[optB88-vdW//r²SCAN+rVV10] dried amorphous SiO2 surface exposing strained Si sites (free OH density 1.4 nm⁻²), reaction [C6H5N]H* + HfCl4 → [C6H5N]HfCl3* + HCl at a full inhibitor layer of aniline (bound by aniline → C6H6N* + H*; 1.4 per nm²), 1.45 nm² surface unit cell (remark: not checked against measurements; one patch of a glass that a learned potential made; the slab has a lower form): reaction energy (from the separated reactants to the separated products) = 0.19 eV
[B2GP-PLYP-D3(BJ)//ωB97X-D3(BJ)] gas-phase dissociation MoCp(CO)2(NO) → Mo(CO)2(NO) + Cp (remark: not checked against measurements; the double hybrid and the other functionals disagree; spin-contaminated): bond dissociation energy at 0 K = 6.05 eV
[PBE0-D3(BJ)/SMD//B3LYP-D4] the aqueous cleavage of the Ga-O bond of [Ga(OH)3-OSi(OH)3]⁻ (a cluster model of a silicate of Ga) by OH⁻, 3 further explicit waters, etchant at 1 mol/L, hydrolysis (remark: this method missed its lab check; the change with temperature is unreliable; continuum solvation is poor at so high a charge; the metal has fewer neighbors than in many solids, so may react far more easily than its film; the metal may hold too few waters; ωB97M-V's barriers on metals are below measured ones; forms with a further bridge, which can be much lower, were left out): log10 of the Eyring rate per bond in s⁻¹ (80 °C, 1 mol/L of etchant) = 5.7
[PBEsol ΔSCF on r²SCAN+rVV10 geometries] clean Rh(111) surface, Ru atom (in O3Ru; bonded to 3 O, and to Rh of the surface) of reacted RuO4 (split into O3Ru (on Rh) and O (on Rh)), θ = 1.01 nm⁻² (remark: not checked against measurements; other products may be lower; less sure for a transition metal in a compound): core-level Ru 3d5/2 binding-energy shift (relative to Ru bonded to 4 O in gaseous RuO4, after adding the adsorbate-free surface's work function) = -7.82 eV